hexagonal La2O3 in P-3m1, interstitial Ni, with the pure elements as reservoirs | r²SCAN with HSE06 band edges (remark: a lower state may be missing; not checked against measurements) | energy of defect formation with the Fermi level at the gap centre: 2.85 eV | most stable charge state with the Fermi level at midgap: 1 e
beta-Ga$_{2}$O$_{3}$, phosphorus interstitial, chemical potentials referenced to the elemental phases | rev-vdW-DF2 with HSE06 band edges (remark: a lower state may be missing; an unsure finite-size correction; not checked against measurements) | energy of defect formation with the Fermi level at the gap centre: 0.33 eV | most stable charge state with the Fermi level at midgap: 5 e
monoclinic As$_{2}$Se$_{3}$ in C2/m, monoclinic, bromine incorporated on the selenium sublattice, 4i Wyckoff site, 3 As neighbours, mean distance 2.62 Å, chemical potentials set to the elemental phases | HSE06 (remark: not checked against measurements) | energy of defect formation with the Fermi level at the gap centre: -0.34 eV | most stable charge state with the Fermi level at midgap: 1 e | defect formation energy ΔH$_{D}$,q (q = +1, E$_{F}$ = E$_{V}$): -0.85 eV | defect formation energy ΔH$_{D}$,q (q = -1, E$_{F}$ = E$_{V}$): 0.84 eV
ZnTe in F-43m, O on Te's site, with the pure elements as reservoirs | r²SCAN+rVV10 with HSE06 band edges (remark: not checked against measurements) | energy of defect formation with the Fermi level at the gap centre: -0.43 eV | most stable charge state with the Fermi level at midgap: 0.00 e
3C-SiC in F$\bar{4}$3m, cubic, strontium incorporated on the silicon sublattice, chemical potentials referenced to the elemental phases | HSE06 (remark: not checked against measurements) | energy of defect formation with the Fermi level at the gap centre: 8.11 eV | most stable charge state with the Fermi level at midgap: 0.00 e | defect formation energy ΔH$_{D}$,q (q = +2, E$_{F}$ = E$_{V}$): 6.76 eV | defect formation energy ΔH$_{D}$,q (q = +1, E$_{F}$ = E$_{V}$): 7.22 eV | defect formation energy ΔH$_{D}$,q (q = 0, E$_{F}$ = E$_{V}$): 8.11 eV | defect formation energy ΔH$_{D}$,q (q = -1, E$_{F}$ = E$_{V}$): 9.70 eV
2H-MoTe2 in P63/mmc, Bi on Te's site, with the pure elements as reservoirs | r²SCAN+rVV10 with HSE06 band edges (remark: not checked against measurements) | energy of defect formation with the Fermi level at the gap centre: 1.29 eV | most stable charge state with the Fermi level at midgap: -1 e
cubic Sc$_{2}$O$_{3}$, magnesium incorporated on the scandium sublattice, Wyckoff position 24d, 6 O neighbors, mean distance 2.12 Å, chemical potentials referenced to the elemental phases (Δμ$_{i}$ = 0) | rev-vdW-DF2 with HSE06 band edges (remark: not checked against measurements) | energy of defect formation with the Fermi level at the gap centre: 2.93 eV | most stable charge state with the Fermi level at midgap: -1 e
wurtzite ZnO in P6$_{3}$mc, hexagonal, carbon incorporated on the zinc sublattice, chemical potentials referenced to the elemental phases | rev-vdW-DF2 with HSE06 band edges (remark: not checked against measurements) | energy of defect formation with the Fermi level at the gap centre: 1.95 eV | most stable charge state with the Fermi level at midgap: 2 e
zinc-blende AlP in F-43m, interstitial Cu, with the pure elements as reservoirs | rev-vdW-DF2 with HSE06 band edges (remark: a lower state may be missing; not checked against measurements) | energy of defect formation with the Fermi level at the gap centre: 1.01 eV | most stable charge state with the Fermi level at midgap: 1 e
ZnInGaO4 in R3m, Sr on In's site, with the pure elements as reservoirs | HSE06 (remark: a lower state may be missing; not checked against measurements) | energy of defect formation with the Fermi level at the gap centre: -0.53 eV | most stable charge state with the Fermi level at midgap: -1 e | defect formation energy ΔH$_{D}$,q (q = -1, E$_{F}$ = E$_{V}$): 0.99 eV
baddeleyite (ZrO$_{2}$), arsenic interstitial, chemical potentials referenced to the elemental phases | r²SCAN with HSE06 band edges (remark: a lower state may be missing; not checked against measurements) | energy of defect formation with the Fermi level at the gap centre: 3.73 eV | most stable charge state with the Fermi level at midgap: 3 e
zinc-blende GeSi in F-43m, C on Si's site, with the pure elements as reservoirs | rev-vdW-DF2 with HSE06 band edges (remark: not checked against measurements) | energy of defect formation with the Fermi level at the gap centre: 1.98 eV | most stable charge state with the Fermi level at midgap: 0.00 e
cuprite Cu$_{2}$O, hydrogen incorporated on the oxygen sublattice, chemical potentials referenced to the elemental phases | HSE06 (remark: not checked against measurements) | energy of defect formation with the Fermi level at the gap centre: 2.87 eV | most stable charge state with the Fermi level at midgap: 1 e | defect formation energy ΔH$_{D}$,q (q = +1, E$_{F}$ = E$_{V}$): 1.85 eV | defect formation energy ΔH$_{D}$,q (q = 0, E$_{F}$ = E$_{V}$): 3.16 eV | defect formation energy ΔH$_{D}$,q (q = -1, E$_{F}$ = E$_{V}$): 4.65 eV
cubic InAs in F$\bar{4}$3m, cubic, gallium incorporated on the indium sublattice, chemical potentials referenced to the elemental phases | HSE06 (remark: not checked against measurements) | energy of defect formation with the Fermi level at the gap centre: -0.13 eV | most stable charge state with the Fermi level at midgap: 0.00 e | defect formation energy ΔH$_{D}$,q (q = 0, E$_{F}$ = E$_{V}$): -0.13 eV
LiNbO3-type LiTaO$_{3}$, sodium interstitial, chemical potentials referenced to the elemental phases | r²SCAN with HSE06 band edges (remark: a lower state may be missing; the guest may have taken a host atom's site; not checked against measurements) | energy of defect formation with the Fermi level at the gap centre: -1.43 eV | most stable charge state with the Fermi level at midgap: 1 e
CuAu-ordered GaAlAs2 in P-4m2, Na on Al's site, an ordered alloy, with the pure elements as reservoirs | HSE06 (remark: not checked against measurements) | energy of defect formation with the Fermi level at the gap centre: 2.66 eV | most stable charge state with the Fermi level at midgap: -2 e | defect formation energy ΔH$_{D}$,q (q = 0, E$_{F}$ = E$_{V}$): 3.40 eV | defect formation energy ΔH$_{D}$,q (q = -1, E$_{F}$ = E$_{V}$): 3.82 eV | defect formation energy ΔH$_{D}$,q (q = -2, E$_{F}$ = E$_{V}$): 4.51 eV
wurtzite InN, boron incorporated on the nitrogen sublattice, chemical potentials referenced to the elemental phases | HSE06 (remark: an unsure finite-size correction; not checked against measurements) | energy of defect formation with the Fermi level at the gap centre: 0.99 eV | most stable charge state with the Fermi level at midgap: 2 e | defect formation energy ΔH$_{D}$,q (q = +2, E$_{F}$ = E$_{V}$): 0.31 eV
α-SnO in P4/nmm, Al on Sn's site, with the pure elements as reservoirs | r²SCAN+rVV10 with HSE06 band edges (remark: an unsure finite-size correction; not checked against measurements) | energy of defect formation with the Fermi level at the gap centre: -1.83 eV | most stable charge state with the Fermi level at midgap: 1 e
rutile (TiO$_{2}$), potassium interstitial, chemical potentials referenced to the elemental phases | HSE06 (remark: a lower state may be missing; not checked against measurements) | energy of defect formation with the Fermi level at the gap centre: 2.10 eV | most stable charge state with the Fermi level at midgap: 1 e | defect formation energy ΔH$_{D}$,q (q = +1, E$_{F}$ = E$_{V}$): 0.40 eV | defect formation energy ΔH$_{D}$,q (q = 0, E$_{F}$ = E$_{V}$): 3.54 eV
tetragonal BaTiO$_{3}$, carbon incorporated on the barium sublattice, chemical potentials referenced to the elemental phases | r²SCAN with HSE06 band edges (remark: the perfect host is probably unstable at 0 K; not checked against measurements) | energy of defect formation with the Fermi level at the gap centre: 5.92 eV | most stable charge state with the Fermi level at midgap: 2 e
cubic diamond (C), substitutional potassium, chemical potentials referenced to the elemental phases | HSE06 (remark: not checked against measurements) | energy of defect formation with the Fermi level at the gap centre: 20.05 eV | most stable charge state with the Fermi level at midgap: 0.00 e | defect formation energy ΔH$_{D}$,q (q = +1, E$_{F}$ = E$_{V}$): 17.95 eV | defect formation energy ΔH$_{D}$,q (q = 0, E$_{F}$ = E$_{V}$): 20.05 eV | defect formation energy ΔH$_{D}$,q (q = -1, E$_{F}$ = E$_{V}$): 23.16 eV | defect formation energy ΔH$_{D}$,q (q = -2, E$_{F}$ = E$_{V}$): 27.57 eV
zinc-blende GaSb in F-43m, As on Sb's site, with the pure elements as reservoirs | HSE06 (remark: an unsure finite-size correction; not checked against measurements) | energy of defect formation with the Fermi level at the gap centre: -0.28 eV | most stable charge state with the Fermi level at midgap: 0.00 e | defect formation energy ΔH$_{D}$,q (q = 0, E$_{F}$ = E$_{V}$): -0.28 eV
β-Si$_{3}$N$_{4}$, chromium interstitial, chemical potentials referenced to the elemental phases | HSE06 (remark: a lower state may be missing; a hybrid suits this metal reservoir poorly; not checked against measurements) | energy of defect formation with the Fermi level at the gap centre: 2.69 eV | most stable charge state with the Fermi level at midgap: 1 e | defect formation energy ΔH$_{D}$,q (q = +2, E$_{F}$ = E$_{V}$): -1.96 eV | defect formation energy ΔH$_{D}$,q (q = +1, E$_{F}$ = E$_{V}$): -0.19 eV | defect formation energy ΔH$_{D}$,q (q = -1, E$_{F}$ = E$_{V}$): 10.10 eV | defect formation energy ΔH$_{D}$,q (q = -3, E$_{F}$ = E$_{V}$): 20.79 eV
rock salt MgO, iron incorporated on the magnesium sublattice, chemical potentials referenced to the elemental phases | r²SCAN with HSE06 band edges (remark: not checked against measurements) | energy of defect formation with the Fermi level at the gap centre: 3.64 eV | most stable charge state with the Fermi level at midgap: 0.00 e
trigonal LiNbO$_{3}$, nickel incorporated on the lithium sublattice, chemical potentials referenced to the elemental phases | HSE06 (remark: a hybrid suits this metal reservoir poorly; not checked against measurements) | energy of defect formation with the Fermi level at the gap centre: 0.91 eV | most stable charge state with the Fermi level at midgap: 1 e | defect formation energy ΔH$_{D}$,q (q = +3, E$_{F}$ = E$_{V}$): -4.34 eV | defect formation energy ΔH$_{D}$,q (q = +2, E$_{F}$ = E$_{V}$): -3.03 eV | defect formation energy ΔH$_{D}$,q (q = +1, E$_{F}$ = E$_{V}$): -1.71 eV | defect formation energy ΔH$_{D}$,q (q = 0, E$_{F}$ = E$_{V}$): 2.93 eV
polar orthorhombic HfO$_{2}$ in Pca2$_{1}$, orthorhombic, selenium incorporated on the oxygen sublattice, at the 4a Wyckoff position, nearest neighbours 3 Hf + 1 O, d$_{avg}$ = 2.21 Å, Δμ$_{i}$ = 0 for all exchanged species, referenced to the pure elements | HSE06 (remark: not checked against measurements) | energy of defect formation with the Fermi level at the gap centre: 6.77 eV | most stable charge state with the Fermi level at midgap: 0.00 e | defect formation energy ΔH$_{D}$,q (q = +4, E$_{F}$ = E$_{V}$): -0.12 eV | defect formation energy ΔH$_{D}$,q (q = +2, E$_{F}$ = E$_{V}$): 2.63 eV | defect formation energy ΔH$_{D}$,q (q = 0, E$_{F}$ = E$_{V}$): 6.77 eV
alpha-CaF$_{2}$, sodium interstitial, chemical potentials referenced to the elemental phases | HSE06 (remark: a lower state may be missing; not checked against measurements) | energy of defect formation with the Fermi level at the gap centre: -0.79 eV | most stable charge state with the Fermi level at midgap: 1 e | defect formation energy ΔH$_{D}$,q (q = +1, E$_{F}$ = E$_{V}$): -5.51 eV | defect formation energy ΔH$_{D}$,q (q = 0, E$_{F}$ = E$_{V}$): 3.50 eV
2H-MoS2 in P63/mmc, vanadium (V, which isn't a vacancy) on Mo's site, with the pure elements as reservoirs | rev-vdW-DF2 with HSE06 band edges (remark: not checked against measurements) | energy of defect formation with the Fermi level at the gap centre: -0.49 eV | most stable charge state with the Fermi level at midgap: -1 e
wurtzite AlN in P63mc, Mn on Al's site, with the pure elements as reservoirs | r²SCAN with HSE06 band edges (remark: not checked against measurements) | energy of defect formation with the Fermi level at the gap centre: 3.16 eV | most stable charge state with the Fermi level at midgap: -1 e
cubic aluminum antimonide (AlSb) in F$\bar{4}$3m, cubic, arsenic interstitial, chemical potentials referenced to the elemental phases | HSE06 (remark: a lower state may be missing; not checked against measurements) | energy of defect formation with the Fermi level at the gap centre: 2.58 eV | most stable charge state with the Fermi level at midgap: -1 e | defect formation energy ΔH$_{D}$,q (q = +1, E$_{F}$ = E$_{V}$): 2.18 eV | defect formation energy ΔH$_{D}$,q (q = 0, E$_{F}$ = E$_{V}$): 2.76 eV | defect formation energy ΔH$_{D}$,q (q = -1, E$_{F}$ = E$_{V}$): 3.46 eV
zircon-type ZrSiO$_{4}$, antimony incorporated on the zirconium sublattice, chemical potentials referenced to the elemental phases | r²SCAN with HSE06 band edges (remark: not checked against measurements) | energy of defect formation with the Fermi level at the gap centre: 8.88 eV | most stable charge state with the Fermi level at midgap: -1 e
zinc blende GaP, carbon interstitial, chemical potentials referenced to the elemental phases | rev-vdW-DF2 with HSE06 band edges (remark: a lower state may be missing; not checked against measurements) | energy of defect formation with the Fermi level at the gap centre: 4.76 eV | most stable charge state with the Fermi level at midgap: 0.00 e